First-principles data

Compound & Symmetry & Functional & Result \\
\hline
Y4MgRh5 & P4/mmm & r2SCAN meta-GGA & interband ε2 (0.5 eV) 77; interband ε2 (0.75 eV) 43; interband ε2 (1 eV) 34; interband ε2 (1.25 eV) 22; interband ε2 (1.5 eV) 16; interband ε2 (2 eV) 11 \\
Ca2Hg & No. 62 & r2SCAN meta-GGA & interband ε2 (3 eV) 2.3; interband ε2 (5 eV) 3.2 \\
AgZnSb & No. 12 & r2SCAN meta-GGA & interband ε2 (0.5 eV) 13; interband ε2 (0.75 eV) 13; interband ε2 (1 eV) 14; interband ε2 (1.25 eV) 13; interband ε2 (1.5 eV) 13; interband ε2 (2 eV) 21 \\
Y4Ir7Sn6 & No. 229 & r2SCAN meta-GGA & interband ε2 (0.5 eV) 32; interband ε2 (0.75 eV) 12; interband ε2 (1 eV) 9.9; interband ε2 (1.25 eV) 12; interband ε2 (1.5 eV) 13; interband ε2 (2 eV) 27 \\
Ca6IrPt & No. 163 & r2SCAN meta-GGA & interband ε2 (3 eV) 4.4; interband ε2 (5 eV) 3.0 \\
YbAu & Pm-3m & r2SCAN meta-GGA & interband ε2 (0.5 eV) 75; interband ε2 (0.75 eV) 91; interband ε2 (1 eV) 20; interband ε2 (1.25 eV) 11; interband ε2 (1.5 eV) 7.6; interband ε2 (2 eV) 5.2 \\
Ba2AgBi3 & No. 25 & r²SCAN+rVV10 & interband ε2 (3 eV) 9.5; interband ε2 (5 eV) 6.3 \\
Ni2B (dinickel boride) & No. 12 & r2SCAN meta-GGA & interband ε2 (3 eV) 11; interband ε2 (5 eV) 8.2 \\
Sr2NiSn6 & No. 38 & r2SCAN meta-GGA & interband ε2 (3 eV) 11; interband ε2 (5 eV) 6.5 \\
TiCu3Ga & No. 63 & r2SCAN meta-GGA & interband ε2 (3 eV) 16; interband ε2 (5 eV) 9.7 \\
La6As3P2Te & No. 12 & r²SCAN+rVV10 & interband ε2 (0.5 eV) 0.81; interband ε2 (0.75 eV) 0.29; interband ε2 (1 eV) 0.27; interband ε2 (1.25 eV) 1.1; interband ε2 (1.5 eV) 3.7; interband ε2 (2 eV) 7.6 \\
ScZrTi2N4 & No. 10 & r2SCAN meta-GGA & interband ε2 (3 eV) 2.5; interband ε2 (5 eV) 6.8 \\
LaMgAuGe2 & I-4m2 & r2SCAN meta-GGA & interband ε2 (3 eV) 16; interband ε2 (5 eV) 9.3 \\
Hf2Cu4ZnAl & P-3m1 & r2SCAN meta-GGA & interband ε2 (3 eV) 13; interband ε2 (5 eV) 9.9 \\
CaSc3Rh4 & No. 166 & r2SCAN meta-GGA & interband ε2 (3 eV) 6.2; interband ε2 (5 eV) 11 \\
Zr2Rh5Sn & No. 55 & r2SCAN meta-GGA & interband ε2 (3 eV) 25; interband ε2 (5 eV) 11 \\
LaPd4Zn6 & P-6m2 & r2SCAN meta-GGA & interband ε2 (3 eV) 7.2; interband ε2 (5 eV) 5.0 \\
Sr2Zn3Al2 & No. 12 & r2SCAN meta-GGA & interband ε2 (0.5 eV) 57; interband ε2 (0.75 eV) 49; interband ε2 (1 eV) 34; interband ε2 (1.25 eV) 26; interband ε2 (1.5 eV) 24; interband ε2 (2 eV) 22 \\
Sn4Sb2TeSe & No. 42 & r²SCAN+rVV10 & interband ε2 (0.5 eV) 54; interband ε2 (0.75 eV) 38; interband ε2 (1 eV) 35; interband ε2 (1.25 eV) 61; interband ε2 (1.5 eV) 54; interband ε2 (2 eV) 30 \\
HoCuSb2 & No. 129 & r2SCAN meta-GGA & interband ε2 (3 eV) 20; interband ε2 (5 eV) 8.7 \\
Ba2ZnGe2 & No. 12 & r2SCAN meta-GGA & interband ε2 (0.5 eV) 11; interband ε2 (0.75 eV) 9.7; interband ε2 (1 eV) 11; interband ε2 (1.25 eV) 16; interband ε2 (1.5 eV) 18; interband ε2 (2 eV) 23 \\
Ni5Ru & Cmmm & r2SCAN meta-GGA & interband ε2 (0.5 eV) 76; interband ε2 (0.75 eV) 63; interband ε2 (1 eV) 65; interband ε2 (1.25 eV) 53; interband ε2 (1.5 eV) 44; interband ε2 (2 eV) 28 \\
SrRhCu2Ga4 & No. 166 & r2SCAN meta-GGA & interband ε2 (3 eV) 10; interband ε2 (5 eV) 9.0 \\
Ag5TeSe2 & No. 139 & r²SCAN+rVV10 & interband ε2 (3 eV) 9.3; interband ε2 (5 eV) 9.5 \\
Hf2GaN & R3m & r2SCAN meta-GGA & interband ε2 (3 eV) 14; interband ε2 (5 eV) 6.9 \\
Sc3GeN & No. 63 & r2SCAN meta-GGA & interband ε2 (3 eV) 11; interband ε2 (5 eV) 9.6 \\
CuAuTe & No. 12 & r²SCAN+rVV10 & interband ε2 (0.5 eV) 18; interband ε2 (0.75 eV) 21; interband ε2 (1 eV) 17; interband ε2 (1.25 eV) 15; interband ε2 (1.5 eV) 14; interband ε2 (2 eV) 15 \\
MoCr & No. 74 & r2SCAN meta-GGA & interband ε2 (0.5 eV) 31; interband ε2 (0.75 eV) 23; interband ε2 (1 eV) 23; interband ε2 (1.25 eV) 31; interband ε2 (1.5 eV) 39; interband ε2 (2 eV) 44 \\
IrAlSi & No. 38 & r2SCAN meta-GGA & interband ε2 (0.5 eV) 17; interband ε2 (0.75 eV) 20; interband ε2 (1 eV) 16; interband ε2 (1.25 eV) 14; interband ε2 (1.5 eV) 15; interband ε2 (2 eV) 15 \\
MgZrNiPt & F-43m & r2SCAN meta-GGA & interband ε2 (3 eV) 12; interband ε2 (5 eV) 7.8 \\
Zr6CoP2 & P-62m & r2SCAN meta-GGA & interband ε2 (0.5 eV) 73; interband ε2 (0.75 eV) 48; interband ε2 (1 eV) 33; interband ε2 (1.25 eV) 35; interband ε2 (1.5 eV) 34; interband ε2 (2 eV) 20 \\
Zr2CuAg & No. 51 & r2SCAN meta-GGA & interband ε2 (3 eV) 14; interband ε2 (5 eV) 8.1 \\